According to DFT (r2SCAN), W segregant at the Σ3 (111)[1-10] STGB in bcc Mo (optimal segregation site, A = 0.69 nm² per solute atom) has a shortest W-Mo distance from the solute of 2.73 Å, a Bader charge of the W solute of -0.12 e and a Voronoi volume of the W solute of 15.7 Å³.